## TaMnBiO6 (space group P-31c, #163)
r2SCAN+U results
net spin moment: 0.0 μB per atom

## BeCu3LuS4 (space group Pc, #7)
r²SCAN results
net spin moment: 0.0 μB per atom

## CoO (space group Pbca, #61)
r2SCAN+U results
net spin moment: 0.0 μB per atom

## Be2CaGeSi (space group I4mm, #107)
PBE results
net spin moment: 0.0 μB per atom

## ZnSiTe3 (space group C2/m)
vdW-DF3-opt2 results
net spin moment: 0.0 μB per atom

## CeZnPO (space group R-3m)
r²SCAN results
net spin moment: 0.0 μB per atom

## CdTlBr3 (space group Cmcm, #63)
r2SCAN+rVV10 results
net spin moment: 0.0 μB per atom

## ordered InSb0.25As0.75 (space group Pmm2, #25)
r²SCAN results
net spin moment: 0.0 μB per atom

## MgNi2O5 (space group P-1)
r2SCAN+U results
net spin moment: 0.0 μB per atom

## BeCr2S4 (space group Pnma)
HSE06 results
net spin moment: 0.9 μB per atom

## MgO2H2 (space group Cmc2_1, #36)
r2SCAN+rVV10 results
net spin moment: 0.0 μB per atom

## Ga2BO3F3 (space group P321, #150)
r²SCAN results
net spin moment: 0.0 μB per atom

## PdRuF8 (space group Imm2)
PBE results
net spin moment: 0.2 μB per atom

## TlLiS2 (space group Pna2_1, #33)
r2SCANh results
net spin moment: 0.0 μB per atom

## MnCd4S5 (space group R3m, #160)
r²SCAN results
net spin moment: 0.0 μB per atom

## AgAuS (space group Cmcm)
HSE06+D3 results
net spin moment: 0.0 μB per atom

## ZnCr5S8 (space group I-4m2)
r²SCAN results
net spin moment: 1.1 μB per atom

## YRu2Ge2 (space group I4/mmm)
PBE results
net spin moment: 0.0 μB per atom

## LiScPtZn (space group F-43m)
r²SCAN results
net spin moment: 0.0 μB per atom

## PdLaSb (space group P6_3/mmc, #194)
r2SCAN+rVV10 results
net spin moment: 0.0 μB per atom

## Co2Ta3B5 (space group C2/m, #12)
PBE results
net spin moment: 0.0 μB per atom

## NaClO4 (space group F-43m, #216)
r²SCAN results
net spin moment: 0.0 μB per atom

## GaZrF5 (space group P4mm)
HSE06 results
net spin moment: 0.0 μB per atom

## Rb4Tl4BaO5 (space group I4/m)
r2SCAN+rVV10 results
remark: the magnetic order is undecided
net spin moment: 0.0 μB per atom